Simulation summary

Rb2PbO3 (Pnma), Al on Pb's site / r²SCAN with HSE06 band edges / transition level below conduction band (+1/0): 1.28 eV
Ca2RhIrN2 (Pmmm) / DFT (r2SCAN) / field gradient Vzz (Ir): -58.8 ×10²¹ V/m² / field gradient's asymmetry (Ir): 0.06 / quadrupole coupling size (Ir): 1161 MHz / highest NQR line (Ir): 581 MHz
CuInSeS (R3m) / DFT (r2SCAN) / rms displacement along one axis at 0 K (Cu): 0.055 Å / rms displacement along one axis at 0 K (In): 0.043 Å / rms displacement along one axis at 0 K (Se): 0.044 Å / rms displacement along one axis at 0 K (S): 0.053 Å
AlFeMn2O6 (#1) / DFT (r2SCAN) / Curie temperature: 262 K / mean field temperature: 443 K / Curie Weiss temperature: -384 K / magnon bandwidth: 61 meV / spin wave stiffness: 238 meV Å² / exchange stiffness: 2.9 pJ/m
NbO4Sr2 (#139) / DFT (r2SCAN) / slowest magnon speed: 19 km/s
FeZr (#221) / r²SCAN + spin-orbit coupling / orbital moments (spins along a, Fe): 0.025 μB
HfOS (#198) / DFT (r2SCAN) / electron polaron mass: 1.7 m_e
double perovskite IrLa2LiO6 / DFT (r2SCAN) / rms displacement at 298 K (Li, a): 0.120 Å / rms displacement at 298 K (Li, b): 0.118 Å / rms displacement at 298 K (Li, c): 0.111 Å / rms displacement at 298 K (La, a): 0.082 Å / rms displacement at 298 K (La, b): 0.083 Å / rms displacement at 298 K (La, c): 0.079 Å
Al3Pt2Y2 (#12) / DFT (r2SCAN) / field gradient Vzz (Pt): 6.41 ×10²¹ V/m² / field gradient's asymmetry (Pt): 0.41
CuBeGaSe3 (Cm) / DFT (r2SCAN) / rms displacement at 298 K (Ga, a): 0.091 Å / rms displacement at 298 K (Ga, b): 0.094 Å / rms displacement at 298 K (Ga, c): 0.094 Å / rms displacement at 298 K (Se, a): 0.086 Å / rms displacement at 298 K (Se, b): 0.090 Å / rms displacement at 298 K (Se, c): 0.088 Å
BaHf4(PO4)6 (R-3), at 300 K / DFT (r2SCAN) / lattice thermal conductivity: 1.2 W/(m K) / isotopically pure lattice thermal conductivity: 1.2 W/(m K) / lattice thermal conductivity in 100 nm grains: 1.1 W/(m K) / lattice thermal diffusivity: 0.63 mm²/s / heat capacity weighted anharmonic linewidth percent of frequency: 2.8
wolframite-type InO4V, O(i) / r²SCAN with HSE06 band edges / transition level below conduction band (0/-2): 0.64 eV
Mn7F16 (R-3) / r²SCAN+U shifted to the HSE06 gap / direct absorption at 589 nm: 58 per μm
GaAs/In0.375Al0.3125Ga0.3125P interface, pseudomorphic on GaAs(001) / HSE06 + spin-orbit coupling / electron barrier from the first layer into the second: 0.230 eV
CeHf7O16 (#2) / GW (G₀W₀@r²SCAN) / theoretical band gap with spin-orbit coupling: 4.08 eV
chi-Co3W / r²SCAN + spin-orbit coupling / orbital moments (spins along [210], W): 0.012 μB / orbital moments (spins along b, W): 0.002 μB